Computed values

Crystal  Theory  Remark  D(0 K) [eV]
unimolecular decomposition of HfS⁻ to Hf and S⁻ in vacuum  ωB97M-V//ωB97X-D3(BJ)  not checked against measurements; includes a large, rough spin-orbit shift; an atom's spin-orbit lowering may be too small  4.89
dissociation of TiF4⁻ into TiF3 and F⁻ in the gas phase  ωB97M-V//ωB97X-D3(BJ)  not checked against measurements  3.99
formation of the Ir(C2H4)⁻ product ion from gas-phase Ir(C2H4)2⁻ by C2H4 loss  ωB97M-V//ωB97X-D3(BJ)  not checked against measurements; unsure, as CCSD(T) disagrees; a ground state's spin is unsure; spin-contaminated  2.43
cleavage of free Ru(C2H4)(CO)4⁺ into Ru(CO)4 and C2H4 with the charge remaining on Ru(CO)4  ωB97M-V//ωB97X-D3(BJ)  not checked against measurements; far from the other functionals  1.02
dissociation of AsO2Cl⁻ into AsOCl⁻ and O in the gas phase  ωB97M-V//ωB97X-D3(BJ)  not checked against measurements  4.00
gas-phase dissociation WF5(NEtMe)⁻ → WF5⁻ + NEtMe  ωB97M-V//ωB97X-D3(BJ)  not checked against measurements  3.29
gas-phase dissociation Ti(NH2)(NMe2)2⁺ → Ti(NMe2)2⁺ + NH2  ωB97M-V//ωB97X-D3(BJ)  not checked against measurements  3.89
the gas-phase dissociation NbOBr2⁻ → NbBr2⁻ + O  ωB97M-V//ωB97X-D3(BJ)  not checked against measurements; a ground state's spin is unsure  7.92
gas-phase elimination of atomic chlorine from TaCl3(NH2)⁺ yielding TaCl2(NH2)⁺  ωB97M-V//ωB97X-D3(BJ)  not checked against measurements  4.61
dissociation of InHI⁻ into InH and I⁻ in the gas phase  ωB97M-V//ωB97X-D3(BJ)  not checked against measurements  0.95
formation of the AsH⁻ product ion from gas-phase AsH(CF3)⁻ by CF3 loss  ωB97M-V//ωB97X-D3(BJ)  not checked against measurements  3.46
gas-phase dissociation HfMe(NMe2)2⁻ → HfMe(NMe2) + NMe2⁻  ωB97M-V//ωB97X-D3(BJ)  not checked against measurements; the spin-orbit correction may lower a closed shell slightly too much  3.48